{"compound": "Pm-3m NiAl(110) on I-42d AgGaS2(101)", "method": "r2SCAN+rVV10 with HSE06 band edges", "remark": "this method failed a lab check: a barrier's change between two metals on one substrate", "electron barrier height [eV]": 0.72, "hole barrier height [eV]": 1.55}
{"compound": "Ni3Si contact to Si(001), with segregated Zn", "method": "r2SCAN with HSE06 band edges", "remark": "this method failed its lab check", "electron barrier height [eV]": 0.59, "hole barrier height [eV]": 0.52}
{"compound": "hexagonal TaB2(10-11)/cubic GaP(110)", "method": "r2SCAN+rVV10 with HSE06 band edges", "remark": "this method failed a lab check: a barrier's change between two metals on one substrate", "electron barrier height [eV]": 1.01, "hole barrier height [eV]": 1.21}
{"compound": "hexagonal ZrNi3(10-10)/trigonal ZrSe2(0001)", "method": "r2SCAN+rVV10 with HSE06 band edges", "remark": "this method failed a lab check: a barrier's change between two metals on one substrate", "electron barrier height [eV]": 0.14, "hole barrier height [eV]": 0.70}